{"compound": "reduced-density amorphous InGaZnO4 (ρ = 5.24 g cm⁻³)", "system": "O atom (bonded to 1 In and 2 Ga; 2.57 Å from the defect) at an O vacancy holding two H (charge 0; as two H on metals; the missing O was bonded to 2 Ga and 1 Zn; nearest metals Ga at 1.7 Å, Ga at 1.9 Å, Zn at 3.4 Å, In at 3.9 Å and Ga at 4.1 Å)", "method": "r2SCAN", "remark": "not checked against measurements; a learned potential made the glass; with the core hole its sign may differ", "initial-state O 1s core-level binding energy shift relative to the O average in the defect-free film [eV]": 0.09, "change in the atom's initial-state O 1s binding energy on introducing the defect [eV]": 0.14}